crystal; symmetry; case; method; phonon thermal conductivity (κph) [W/m·K]; isotopically pure lattice thermal conductivity [W/m·K]; lattice thermal conductivity including grain-boundary scattering (100 nm grains) [W/m·K]; phonon thermal diffusivity [mm²/s]; isochoric volumetric heat capacity [MJ/(m³ K)]; heat-capacity-weighted phonon–phonon linewidth in per cent of frequency
In4GeS4; Pa-3; 300 K; r²SCAN; 4.2; 4.2; 1.5; 2.8; 1.48; 1.1